Simulation summary

KZn4As2P in R-3m by r2SCAN+rVV10 => modulus of elasticity in shear 32 GPa, Young's modulus 80 GPa
BeSiO3 in Ibam by r2SCAN => modulus of elasticity in shear 65 GPa, Young's modulus 157 GPa
WONI in Pnma, no. 62 by r2SCAN+rVV10 => modulus of elasticity in shear 25 GPa, Young's modulus 64 GPa
AgCuO2 in C2/m, no. 12 by r2SCAN => modulus of elasticity in shear 18 GPa, Young's modulus 49 GPa
Zn2SiAs2Se in I-4m2, no. 119 by r2SCAN => modulus of elasticity in shear 40 GPa, Young's modulus 102 GPa
MgCrRhS4 in Imma, no. 74 by r2SCAN => modulus of elasticity in shear 36 GPa, Young's modulus 95 GPa
ZnCo2Se4 in C2/m, no. 12 by r2SCAN+rVV10 => modulus of elasticity in shear 31 GPa, Young's modulus 83 GPa
SrYTiN3 in C2/c, no. 15 by r2SCAN => modulus of elasticity in shear 56 GPa, Young's modulus 143 GPa
TaFeB3 in Cmcm, no. 63 by r2SCAN => modulus of elasticity in shear 213 GPa, Young's modulus 505 GPa
Be2AsN3 in Imm2, no. 44 by r2SCAN => modulus of elasticity in shear 166 GPa, Young's modulus 392 GPa
Re8OsPt in Pm, no. 6 by r2SCAN => modulus of elasticity in shear 202 GPa, Young's modulus 515 GPa
MgInAlS4 in I-4, no. 82 by r2SCAN => modulus of elasticity in shear 21 GPa, Young's modulus 52 GPa
Ag4Mn3O8 in R-3m by r2SCAN+U => modulus of elasticity in shear 44 GPa, Young's modulus 119 GPa
MgO in P63/mmc by r2SCAN => modulus of elasticity in shear 125 GPa, Young's modulus 300 GPa; vs expt.: MgO (Fm-3m): shear modulus = 131 GPa; MgO (cubic, Fm-3m): Young's modulus = 300 GPa (polycrystal, 293 K)
Ti2Co3Sn2 in R3m, no. 160 by r2SCAN => modulus of elasticity in shear 72 GPa, Young's modulus 186 GPa
Ta4Be2C5 in P-3m1, no. 164 by r2SCAN => modulus of elasticity in shear 232 GPa, Young's modulus 556 GPa
Sc2Mg7N in P-3m1, no. 164 by r2SCAN => modulus of elasticity in shear 32 GPa, Young's modulus 79 GPa
NaCuIn2Te4 in I-4 by r2SCAN => modulus of elasticity in shear 11 GPa, Young's modulus 30 GPa
Cu2Ta3NbO11 in Cc, no. 9 by r2SCAN => modulus of elasticity in shear 58 GPa, Young's modulus 158 GPa
TiFe2BeSi2 in C2/m by r2SCAN => modulus of elasticity in shear 66 GPa, Young's modulus 173 GPa
tantalum oxide tribromide in C2/m, no. 12 by r2SCAN+rVV10 => modulus of elasticity in shear 17 GPa, Young's modulus 41 GPa
BaLa2Th(BO3)4 in P-1, no. 2 by r2SCAN => modulus of elasticity in shear 45 GPa, Young's modulus 117 GPa
Sc2TiNbCN3 in P63mc by PBEsol => modulus of elasticity in shear 190 GPa, Young's modulus 458 GPa
BeTaBO5 in P4/nmm, no. 129 by r2SCAN => modulus of elasticity in shear 95 GPa, Young's modulus 246 GPa